| Compound | Symmetry | System | Functional | Remark | Result |
|---|---|---|---|---|---|
| chalcopyrite ZnGeAs2 | I-42d | Ta substituting for Zn, 1 in 8 | DFT (r2SCAN) | - | lattice constant a 5.704 Å; lattice constant c 11.28 Å; mean distance from the doped site to its 4 nearest neighbours 2.492 Å; change in volume per atom 1.758 % |
| In9Zr2 | #164 | substitutional Nb impurity at the Zr site (NbZr), 1 in every 6 substituted | r²SCAN+SOC | - | density of states within about 0.4 eV of the Fermi level 0.406 states/eV per atom |
| W5Ta3(110) | #123 | 4.5 Å thick film | DFT (r2SCAN) | - | mean distance to the nearest neighbour 2.602 Å; distance between the film's outermost nuclei 2.163 Å; shortest distance between two atoms 2.534 Å |
| Sn3TiS2Se6 | #8 | nanosheet, number of layers: 1 | r²SCAN+rVV10+SOC | - | calculated band gap 0.34 eV |
| CV2 | #164 | substitutional F impurity at the C site (F_C), 1 in every 9 substituted | hybrid DFT (HSE06) | - | density of states within about 0.4 eV of the Fermi level 0.477 states/eV per atom |
| Sc3Te2Se2 | #12 | - | DFT (r2SCAN) | - | shortest distance between two atoms 2.748 Å |
| Al2NiRu2 | #107 | - | DFT (PBEsol) | - | density of states within about 0.4 eV of the Fermi level 1.073 states/eV per atom |
| Ac2SiBr2 | - | neutral Br vacancy in a sheet, 35-atom cell | HISS | doubtful | work function 3.85 eV |
| B1 YN | - | substitutional Ru impurity at the Y site (RuY), x_Ru = 25% | BEEF-vdW | - | net spin moment of the cell 1 μB; largest spin moment on one atom 0.699 μB |
| Nb2Ru | P-3m1 | (10-10) surface, 3.9 Å film | DFT (r2SCAN) | - | density of states within about 0.2 eV of the Fermi level 1.211 states/eV per atom |
| AlCu2Ag | #6 | substitutional Au impurity at the Ag site (AuAg) (next to 2 Ag, 5 Al and 5 Cu), x_Au = 25% | DFT (r2SCAN) | - | lattice constant a 4.375 Å; lattice constant b 2.898 Å; lattice constant c 9.129 Å; mean distance from the doped site to its 12 nearest neighbours 2.746 Å; change in volume per atom 0.015 % |
| Mo3W2S2Se8 | - | substitutional vanadium impurity at the Mo site (site 3 of 3) in a sheet, 1 in every 6 substituted | DFT (PBEsol) | - | work function 5.39 eV |
| La2Cr2CSi2 | I4/mmm | Sb substituting for Si, 25% Sb | DFT (r2SCAN) | - | density of states within about 0.4 eV of the Fermi level 0.835 states/eV per atom |
| IrAl2O6 | P42/mnm | - | BLYP | - | density of states within about 0.4 eV of the Fermi level 0.411 states/eV per atom |
| InSbTe2 | #11 | nanosheet, number of layers: 1 | rVV10 | - | mean distance to the nearest neighbour 3.022 Å; height between the outermost atoms 9.485 Å; lattice constant a 4.564 Å; lattice constant b 4.565 Å |
| PtBa4O6 | #167 | neutral interstitial Ba (Ba_i), cell size N_atoms = 44 | DFT (PBEsol) | - | net spin moment of the cell 2 μB; largest spin moment on one atom 0.417 μB |